Relaxed structures from a DFT study of an extra B atom in amorphous Ru50Ta50

They can include metastable forms, forms that only their symmetry keeps from distorting, and reference structures, such as a clean host or a free molecule. Many lattices were held, and may come from another functional. Learned potentials proposed many of the starting structures, and made any amorphous part.

A cell of the glass with one added B atom (1 B, 50 Ru and 50 Ta atoms), relaxed in r2SCAN:
101
Lattice="11.4335 -0.0151 0.0539 -0.0152 12.0234 -0.1531 0.0526 -0.1505 11.7445" pbc="T T T"
Ru 6.849 4.143 0.054
Ta 7.973 1.413 0.261
Ru 5.71 0.313 0.448
Ru 8.148 10.768 0.443
Ta 3.468 10.948 0.382
Ru 1.978 8.419 0.524
Ru 3.411 2.005 0.647
Ru 11.363 6.395 0.673
Ta 10.001 8.814 0.808
Ru 7.314 8.203 0.924
Ru 0.735 10.582 0.981
Ru 4.163 4.933 1.077
Ta 4.427 8.019 1.187
Ta 10.223 0.012 1.507
Ru 0.485 2.232 1.663
Ta 8.763 6.099 1.705
Ta 5.651 2.558 1.931
Ru 9.029 2.961 1.981
Ru 6.23 6.019 2.05
Ta 2.18 6.226 2.128
Ta 5.913 10.55 2.32
Ta 11.299 4.532 2.465
Ru 3.181 9.926 2.657
Ta 2.783 3.336 2.835
Ta 1.555 0.187 2.957
Ru 4.206 0.575 2.966
Ta 0.68 8.661 2.966
Ta 8.722 9.377 3.002
Ru 8.068 0.115 3.055
Ta 7.146 4.307 3.51
Ru 10.238 7.052 3.499
Ru 5.627 8.247 3.452
Ru 10.765 10.931 3.633
Ta 10.325 1.645 3.87
Ta 4.483 5.725 3.941
Ru 9.803 4.377 4.42
Ru 1.26 5.663 4.366
Ru 3.144 7.893 4.366
Ru 0.903 2.856 4.59
Ru 5.166 2.897 4.595
Ta 7.719 7.004 4.629
Ru 8.006 2.21 4.746
Ta 6.04 0.478 4.834
Ru 7.166 10.008 4.787
Ta 1.856 10.16 5.115
Ru 4.391 10.517 5.097
Ta 3.029 1.198 5.215
Ta 8.8 11.83 5.501
Ru 2.988 4.012 5.62
Ta 10.352 9.209 5.585
Ru 0.906 7.777 5.974
Ta 0.26 0.271 6.112
Ru 9.839 6.394 6.06
Ta 5.45 8.192 6.103
Ta 7.967 4.421 6.216
Ru 5.604 5.318 6.237
Ru 10.115 2.47 6.495
Ta 3.091 6.336 6.514
Ta 0.42 4.728 6.732
Ru 8.075 8.571 6.851
Ru 4.836 0.838 7.224
Ru 1.739 2.153 7.162
Ta 7.152 1.925 7.327
Ru 3.298 8.959 7.304
Ta 6.657 10.948 7.438
Ta 4.438 3.347 7.574
Ta 2.79 11.553 7.612
Ta 0.679 9.728 7.811
Ru 9.701 10.384 8.029
Ta 7.365 6.561 8.051
Ta 10.367 7.394 8.175
Ta 9.503 0.863 8.4
Ta 9.499 4.562 8.516
Ru 2.336 4.475 8.614
Ru 1.715 7.165 8.577
Ru 4.562 6.322 8.678
Ru 0.512 0.265 8.818
Ru 5.967 8.766 8.754
Ru 6.497 4.202 8.898
Ta 0.278 2.844 9.156
Ru 2.973 1.835 9.508
Ru 4.572 11.172 9.503
Ru 7.459 11.679 9.707
Ru 8.298 2.553 9.822
Ru 0.072 5.397 9.769
Ta 8.345 8.835 9.864
Ta 5.681 1.606 9.981
Ta 3.708 8.53 10.009
Ru 1.815 10.328 10.136
B 7.958 4.925 10.262
Ta 4.347 3.989 10.43
Ta 0.289 8.162 10.434
Ta 10.337 10.922 10.497
Ru 9.18 6.609 10.661
Ta 2.652 6.181 10.907
Ta 6.08 6.527 10.869
Ru 10.566 1.582 11.213
Ta 5.986 9.649 11.181
Ta 1.502 0.664 11.309
Ta 9.889 4.035 11.516
Ta 1.586 3.777 11.7

A cell of the glass with one added B atom (1 B, 50 Ru and 50 Ta atoms), relaxed in r2SCAN:
101
Lattice="11.4335 -0.0151 0.0539 -0.0152 12.0234 -0.1531 0.0526 -0.1505 11.7445" pbc="T T T"
Ta 8.108 1.481 0.304
Ta 3.505 10.926 0.413
Ru 5.814 0.336 0.507
Ru 3.588 2.029 0.544
Ru 1.873 8.423 0.533
Ru 8.156 10.737 0.459
Ru 11.297 6.258 0.698
Ta 9.971 8.692 0.773
Ru 0.831 10.752 0.973
Ru 4.172 4.932 1.084
Ru 7.253 8.188 1.065
Ta 4.346 7.98 1.214
B 10.238 2.331 1.359
Ta 10.191 11.905 1.357
Ru 0.845 1.844 1.606
Ta 5.789 2.778 1.764
Ta 8.763 6.035 1.766
Ru 8.547 3.321 2.145
Ru 6.239 5.982 2.053
Ta 2.063 6.169 2.111
Ta 11.252 4.313 2.383
Ta 5.889 10.546 2.354
Ru 3.221 9.933 2.688
Ta 2.833 3.275 2.799
Ru 4.267 0.646 2.936
Ta 0.586 8.772 2.879
Ru 8.029 0.14 3.027
Ta 8.746 9.435 2.957
Ta 1.655 0.083 3.159
Ru 10.289 7.055 3.529
Ru 5.521 8.239 3.488
Ta 10.287 1.715 3.744
Ru 10.752 11.01 3.709
Ta 6.94 4.438 3.838
Ta 4.407 5.71 3.918
Ru 2.948 7.714 4.114
Ru 1.168 5.523 4.338
Ru 9.864 4.361 4.438
Ru 0.939 2.755 4.532
Ta 7.739 7.133 4.609
Ru 5.095 2.904 4.681
Ta 6.06 0.521 4.801
Ru 8 2.258 4.779
Ru 7.167 10.036 4.753
Ta 1.905 10.075 5.14
Ru 4.386 10.641 5.164
Ta 3.086 1.202 5.271
Ta 10.328 9.181 5.537
Ta 8.803 11.894 5.479
Ru 2.936 4.055 5.661
Ru 0.891 7.724 5.935
Ta 0.302 0.246 6.066
Ru 9.803 6.448 6.07
Ta 5.399 8.269 6.071
Ru 5.594 5.407 6.228
Ta 8.112 4.485 6.285
Ru 10.136 2.393 6.492
Ta 3.05 6.38 6.508
Ta 0.316 4.68 6.728
Ru 8.019 8.637 6.847
Ru 1.727 2.163 7.148
Ru 4.871 0.913 7.271
Ta 7.176 1.97 7.333
Ru 3.309 8.984 7.391
Ta 6.635 11.001 7.419
Ta 4.502 3.46 7.604
Ta 2.849 11.543 7.653
Ta 0.649 9.693 7.757
Ta 7.257 6.666 7.999
Ru 9.68 10.326 8.014
Ta 10.294 7.382 8.203
Ta 9.5 0.776 8.386
Ru 2.299 4.517 8.578
Ru 1.706 7.217 8.595
Ru 0.526 0.221 8.718
Ta 9.347 4.651 8.699
Ru 6.62 4.26 8.803
Ru 4.56 6.303 8.754
Ru 5.953 8.868 8.783
Ta 0.236 2.853 9.103
Ru 3.128 1.925 9.392
Ru 4.581 11.256 9.602
Ru 7.439 11.594 9.744
Ru 8.393 2.471 9.813
Ru 11.46 5.364 9.829
Ta 8.341 8.793 9.938
Ta 5.788 1.656 10.053
Ta 3.725 8.489 10.07
Ru 1.782 10.202 10.064
Ta 0.219 8.097 10.425
Ta 4.407 4.047 10.473
Ta 10.407 10.851 10.452
Ru 9.015 6.512 10.752
Ta 2.545 6.121 10.887
Ta 6.116 6.578 10.875
Ta 1.782 0.635 11.022
Ru 10.752 1.4 11.146
Ta 5.998 9.639 11.246
Ta 9.879 3.948 11.488
Ru 7.017 4.138 11.574
Ta 1.6 3.678 11.679

A cell of the glass with one added B atom (1 B, 50 Ru and 50 Ta atoms), relaxed in r2SCAN:
101
Lattice="11.7462 -0.0309 0.1008 -0.0328 11.5284 0.1656 0.1004 0.1648 11.9206" pbc="T T T"
Ta 6.067 8.804 0.202
Ta 9.895 0.276 0.277
Ta 3.539 4.208 0.405
Ru 8.39 7.538 0.382
Ta 6.218 5.853 0.577
Ru 10.521 9.232 0.558
Ta 10.655 6.307 0.75
Ru 8.564 3.342 0.865
Ru 1.728 2.5 0.976
Ru 4.43 1.426 1.125
Ru 11.358 3.898 1.063
Ta 3.393 7.684 1.17
Ta 7.145 1.017 1.447
Ru 7.962 10.102 1.755
Ru 5.939 3.574 1.918
Ru 0.591 7.643 2.048
Ru 11.465 1.01 2.239
Ta 4.979 10.499 2.199
Ru 6.569 7.735 2.522
Ta 7.998 5.126 2.642
Ta 1.506 5.279 2.581
Ru 2.56 9.609 2.568
Ta 0.03 10.088 2.562
Ta 2.508 0.642 2.675
Ta 9.389 8.043 2.818
Ru 3.37 3.385 2.954
Ta 9.969 2.978 3.051
Ta 4.632 5.702 3.092
Ru 10.556 5.582 3.38
Ta 9.32 11.494 3.49
Ta 5.112 1.654 3.734
Ru 7.769 2.181 3.797
Ru 0.544 3.077 3.79
Ru 2.685 7.212 3.866
Ru 6.577 11.22 4.181
Ta 0.059 7.643 4.538
Ta 4.933 8.506 4.469
Ru 5.891 4.08 4.585
Ta 0.46 0.39 4.734
Ta 7.88 9.171 4.839
Ru 3.839 10.946 4.832
Ta 7.083 6.415 4.855
Ru 2.728 1.913 5.067
Ru 2.226 4.708 5.104
Ru 1.737 9.48 5.118
Ru 10.525 9.779 5.22
Ru 8.673 4.39 5.397
Ru 9.393 7.195 5.693
Ta 11.368 4.904 5.761
Ru 4.523 6.352 5.794
Ta 9.968 2.262 5.986
Ru 8.646 11.559 6.078
Ta 7.022 2.228 6.261
Ru 4.751 1.214 6.472
Ta 2.049 6.856 6.509
Ta 4.072 3.884 6.646
Ta 6.107 10.573 6.595
Ta 1.004 2.557 6.726
Ru 2.17 11.392 7.025
Ru 11.162 0.145 7.106
Ru 6.503 4.768 7.112
Ta 6.57 7.803 7.107
Ta 3.541 9.129 7.302
Ta 0.327 9.26 7.264
Ru 11.377 6.693 7.744
Ta 9.049 9.336 7.774
Ta 8.825 5.998 7.886
Ru 1.695 4.854 8.124
Ru 3.049 2.144 8.195
Ru 7.364 0.407 8.347
Ta 10.782 3.814 8.425
Ta 4.291 6.415 8.42
Ru 8.38 3.253 8.574
Ta 5.754 2.362 8.801
Ru 4.343 11.335 8.877
Ta 9.75 0.893 8.955
Ru 6.33 9.513 9.028
Ru 0.688 1.29 9.213
Ta 1.656 7.638 9.401
Ta 1.935 10.652 9.439
Ru 3.999 4.085 9.628
Ru 6.507 5.171 9.627
Ru 11.038 10.3 9.939
B 2.524 5.533 10.039
Ta 7.384 7.483 9.96
Ta 10.32 7.822 10.035
Ru 11.458 5.581 10.244
Ta 4.135 8.921 10.198
Ta 1.253 3.474 10.51
Ta 3.47 1.631 10.733
Ta 8.487 10.187 10.69
Ru 7.987 1.622 10.81
Ru 10.434 2.767 10.797
Ta 8.856 5.031 10.793
Ru 4.357 6.576 10.985
Ta 5.865 11.601 11.066
Ta 6.101 3.185 11.356
Ru 1.331 8.939 11.595
Ta 1.015 0.223 11.766
Ru 1.72 6.071 11.943
Ru 3.438 10.686 11.953

A cell of the glass with one added B atom (1 B, 50 Ru and 50 Ta atoms), relaxed in r2SCAN:
101
Lattice="11.7462 -0.0309 0.1008 -0.0328 11.5284 0.1656 0.1004 0.1648 11.9206" pbc="T T T"
Ta 9.72 0.171 0.242
Ru 8.445 7.57 0.214
Ta 3.696 4.236 0.502
Ru 10.555 9.212 0.454
Ta 6.302 5.849 0.616
Ta 10.823 6.427 0.614
Ru 1.673 2.738 0.999
Ta 8.672 2.882 1.133
Ru 4.4 1.473 1.201
Ru 11.141 4.011 1.221
Ta 3.39 7.775 1.213
Ta 6.996 0.737 1.523
Ru 8.055 10.003 1.706
Ru 8.468 5.389 1.905
Ru 11.317 1.204 2.007
Ru 0.69 7.74 2.003
Ru 6.114 3.55 2.071
Ta 4.836 10.49 2.144
Ru 6.6 7.716 2.434
Ta -0.001 10.207 2.418
Ta 1.517 5.308 2.534
Ta 2.421 0.753 2.586
Ta 9.478 8.016 2.707
Ru 2.52 9.684 2.726
Ru 3.408 3.397 2.991
Ta 4.585 5.671 3.12
Ta 9.419 0.125 3.338
Ta 10.069 3.269 3.442
Ru 10.689 5.816 3.438
B 7.775 4.084 3.475
Ru 0.711 2.949 3.729
Ta 5.133 1.554 3.871
Ru 7.757 2.044 3.939
Ru 2.712 7.218 3.875
Ru 6.612 11.022 4.026
Ta 7.296 6.257 4.393
Ta 5.008 8.47 4.371
Ta 0.114 7.725 4.53
Ta 0.609 0.294 4.706
Ru 5.877 4.015 4.728
Ta 8.006 9.118 4.774
Ru 3.884 10.938 4.909
Ru 2.822 1.917 5.091
Ru 2.236 4.677 5.114
Ru 10.548 9.837 5.136
Ru 1.84 9.406 5.282
Ru 8.687 4.301 5.625
Ru 4.611 6.347 5.722
Ru 9.384 7.203 5.727
Ta 11.336 4.91 5.765
Ta 10.019 2.099 6.025
Ru 8.544 11.525 6.156
Ta 7.009 2.203 6.419
Ta 2.153 6.795 6.532
Ta 6.09 10.565 6.493
Ru 4.738 1.237 6.636
Ta 1.028 2.537 6.668
Ta 4.009 3.964 6.759
Ta 6.631 7.708 6.877
Ru 11.173 0.068 7.086
Ru 2.152 11.473 7.129
Ru 6.454 4.939 7.228
Ta 0.339 9.198 7.314
Ta 3.531 9.144 7.371
Ru 11.415 6.699 7.707
Ta 9.03 9.325 7.712
Ta 8.901 5.989 7.942
Ru 1.595 4.74 8.027
Ru 3 2.192 8.328
Ru 7.166 0.418 8.434
Ta 10.752 3.778 8.384
Ta 4.543 6.442 8.456
Ru 8.306 3.258 8.565
Ta 9.618 0.902 8.874
Ta 5.593 2.525 8.912
Ru 6.213 9.398 8.854
Ru 4.261 11.331 8.954
Ru 0.618 1.325 9.169
Ta 1.771 7.352 9.468
Ta 1.828 10.584 9.506
Ru 3.617 4.41 9.773
Ta 7.313 7.446 9.832
Ru 6.47 5.022 9.873
Ru 10.95 10.357 9.889
Ta 10.29 7.88 9.966
Ru 11.429 5.579 10.164
Ta 4.108 8.914 10.207
Ta 1.201 3.542 10.515
Ta 8.365 10.181 10.546
Ta 3.385 1.67 10.803
Ru 7.881 1.675 10.77
Ru 10.381 2.746 10.812
Ta 8.89 5.06 10.828
Ru 4.386 6.655 11.08
Ta 5.753 11.581 11.071
Ru 1.327 8.817 11.445
Ta 6.072 3.112 11.508
Ta 0.874 0.423 11.665
Ru 1.841 5.931 11.879
Ru 3.323 10.727 11.96
Ta 6.175 8.951 12.057

A cell of the glass with one added B atom (1 B, 50 Ru and 50 Ta atoms), relaxed in r2SCAN:
101
Lattice="11.7586 0.2087 -0.0592 0.2053 11.7459 -0.09 -0.057 -0.0901 11.7183" pbc="T T T"
Ta 6.367 9.291 -0.1
Ta 1.833 10.743 -0.081
Ta 8.926 11.315 -0.063
Ru 1.856 1.708 0.038
Ta 3.104 8.186 -0.024
Ta 2.623 4.734 0.26
Ru 4.28 0.426 0.539
Ru 10.543 3.815 0.657
Ru 11.238 0.633 0.92
Ta 6.318 2.051 0.985
Ta 7.015 6.766 1.091
Ta 11.067 9.637 1.217
Ru 10.116 6.609 1.315
Ru 4.108 9.947 1.528
Ru 5.09 4.59 1.741
Ta 0.927 6.473 1.725
Ru 6.79 11.096 1.682
Ta 8.135 4.439 1.906
Ta 3.578 2.502 2.02
Ta 8.457 8.907 2.108
Ru 2.12 0.168 2.24
Ta 0.652 2.732 2.152
Ru 1.618 9.043 2.401
Ta 9.664 2.056 2.457
Ta 3.817 6.97 2.505
Ru 9.446 11.14 2.663
Ru 2.353 4.558 2.993
Ru 7.379 1.432 3.242
Ta 5.763 9.044 3.155
Ta 0.224 11.332 3.343
Ta 10.794 4.992 3.525
Ru 11.193 7.983 3.487
Ta 4.832 0.433 3.623
Ru 8.827 6.67 3.684
Ta 5.855 3.304 3.762
Ta 6.307 6.215 3.997
Ta 3.091 10.109 4.192
Ru 7.478 10.829 4.314
Ta 1.949 1.634 4.38
Ru 8.531 3.801 4.468
Ta 1.595 6.652 4.521
Ru 11.04 2.081 4.66
Ru 4.147 5.4 4.713
Ta 9.283 8.889 5.022
Ru 10.306 11.21 5.27
Ru 3.805 2.836 5.381
Ru 1.071 4.11 5.389
Ru 6.866 8.245 5.444
Ta 0.731 9.171 5.536
Ta 8.509 1.376 5.619
Ru 5.259 10.336 5.557
Ta 4.119 7.853 5.719
Ru 1.04 11.695 5.931
Ta 8.267 5.758 6.112
Ru 5.992 1.192 6.249
Ta 10.911 6.834 6.199
Ta 3.37 0.441 6.515
Ta 10.468 3.856 6.463
Ta 5.885 3.844 6.662
Ru 7.944 10.604 6.876
Ta 2.894 5.075 7.023
Ru 5.709 6.309 7.121
Ru 1.676 7.437 7.15
Ru 10.667 1.324 7.341
Ta 1.212 2.375 7.447
Ru 3.288 9.875 7.436
Ru 8.265 2.898 7.581
Ta 8.467 8.035 7.716
Ta 10.568 10.024 7.662
Ru 5.934 8.936 7.891
Ru 0.437 5.115 8.003
Ru 4.014 2.467 8.063
Ta 5.747 11.367 8.236
Ru 1.105 11.348 8.393
Ta 9.672 5.721 8.644
Ta 8.592 0.494 8.747
Ta 3.993 7.613 8.771
Ru 7.268 4.814 8.858
Ru 11.225 7.715 8.881
Ta 1.515 9.058 9.234
Ta 6.235 2.288 9.369
Ru 10.548 3.376 9.412
Ta 4.559 4.782 9.383
Ru 1.893 3.431 9.625
Ru 8.024 9.793 9.59
Ta 2.963 0.622 9.652
Ru 2.159 6.262 9.714
Ta 6.723 6.997 9.791
Ta 11.445 1.175 10.142
Ru 4.197 9.998 10.141
Ru 10.944 10.319 10.269
Ru 6.324 0.172 10.701
Ta 11.668 5.581 10.727
Ta 8.66 2.511 10.98
Ru 4.144 2.837 11.018
Ru 8.841 5.345 11.018
Ta 9.283 8.044 10.958
B 0.536 3.197 11.263
Ru 6.539 4.187 11.324
Ru 4.707 6.359 11.371
Ru 0.489 7.857 11.392

A cell of the glass with one added B atom (1 B, 50 Ru and 50 Ta atoms), relaxed in r2SCAN:
101
Lattice="11.7586 0.2087 -0.0592 0.2053 11.7459 -0.09 -0.057 -0.0901 11.7183" pbc="T T T"
Ta 6.318 9.3 -0.097
Ta 2.999 8.226 -0.047
Ta 8.884 11.155 0.002
Ru 1.805 1.912 0.054
Ta 2.715 4.798 0.224
Ru 4.137 0.43 0.439
Ru 10.486 3.826 0.801
Ru 11.229 0.632 0.912
Ta 6.204 2.097 0.948
Ta 7.005 6.772 1.088
Ta 11.118 9.564 1.191
Ru 10.067 6.633 1.359
Ru 4.06 9.96 1.515
Ru 6.741 11.112 1.634
Ru 5.124 4.632 1.683
Ta 0.889 6.389 1.686
Ta 8.163 4.39 1.831
Ta 3.557 2.556 2.024
Ta 8.464 8.889 2.125
Ru 2.106 0.203 2.213
Ta 0.658 2.783 2.163
Ta 3.834 6.994 2.449
Ru 1.621 9.041 2.386
Ta 9.798 2.016 2.608
Ru 9.489 11.054 2.738
Ru 2.399 4.589 2.999
Ru 7.43 1.439 3.066
Ta 5.758 9.072 3.14
Ta 0.216 11.268 3.357
Ta 10.78 5.023 3.523
Ru 11.2 8.009 3.519
Ta 4.851 0.469 3.619
Ta 5.889 3.301 3.733
Ru 8.831 6.701 3.699
Ta 6.324 6.233 3.963
Ta 3.103 10.119 4.172
Ru 7.414 10.872 4.271
Ta 1.996 1.59 4.365
Ru 8.535 3.783 4.396
Ta 1.617 6.689 4.495
Ru 11.124 2.048 4.737
Ru 4.178 5.422 4.684
Ta 9.307 8.962 5.055
Ru 1.105 4.124 5.336
Ru 3.84 2.84 5.354
Ru 6.91 8.277 5.438
Ru 10.386 11.241 5.413
Ta 8.506 1.342 5.512
Ta 0.771 9.196 5.581
Ru 5.268 10.322 5.581
Ta 4.111 7.885 5.695
Ru 0.878 -0.031 6.105
Ta 8.295 5.718 6.07
Ru 6.008 1.181 6.202
Ta 10.929 6.837 6.16
Ta 10.521 3.838 6.393
Ta 3.428 0.434 6.519
Ta 5.894 3.864 6.648
Ru 7.921 10.638 6.864
Ta 2.981 5.099 6.981
Ru 5.673 6.363 7.06
Ru 1.65 7.47 7.158
Ta 1.36 2.376 7.368
Ru 8.224 2.952 7.358
Ru 3.277 9.882 7.449
Ru 10.697 1.454 7.523
Ta 8.453 7.941 7.72
Ta 10.534 9.936 7.717
Ru 0.577 5.094 7.938
Ru 5.939 8.951 7.888
Ru 4.131 2.491 8.058
Ta 5.767 11.417 8.26
Ru 1.137 11.382 8.479
Ta 9.834 5.593 8.563
Ta 8.605 0.464 8.732
Ru 7.328 5.005 8.713
B 11.404 3.497 8.766
Ta 3.963 7.606 8.75
Ru 11.27 7.567 8.916
Ta 1.451 9.051 9.262
Ta 6.389 2.329 9.418
Ta 4.656 4.794 9.362
Ru 8.027 9.784 9.535
Ru 1.954 3.396 9.58
Ta 2.993 0.698 9.651
Ru 2.137 6.224 9.704
Ta 9.278 3.212 9.813
Ta 6.678 7.089 9.828
Ta 11.59 1.49 10.1
Ru 4.149 9.983 10.148
Ru 11.006 10.321 10.275
Ru 6.292 0.141 10.715
Ta 11.718 5.086 10.716
Ru 4.161 2.88 11.009
Ru 8.898 5.564 10.962
Ta 9.259 8.101 10.981
Ru 6.628 4.279 11.234
Ru 4.697 6.413 11.35
Ru 0.395 7.623 11.372
Ru 8.544 1.86 11.641
Ta 1.71 10.777 11.583
